DFT results

According to HISS, H interstitial near the amorphous HfO2/amorphous InGa3Zn2O8 interface (3.4 Å from interface 2 in a-HfO2, bonded to 1 O for q = +1 and to 2 Hf for q = -1) (remark: one site in one model; shallow levels aren't counted) has a charge state stable throughout the band gap of amorphous InGa3Zn2O8 of 1 e.
At the HSE06 level, oxygen vacancy near the a-Al2O3/a-InGa3Zn2O8 interface (layer: amorphous Al2O3, distance from interface 1: 1.2 Å, bonded atoms: 2 Al + 1 Ga) (remark: one site in one model; shallow levels aren't counted; a nearby site is lower; a lower state of another sort isn't counted; includes a wider rearrangement of the stack; a lower structure may be missing) shows a charge state stable throughout the band gap of amorphous InGa3Zn2O8 of 2 e.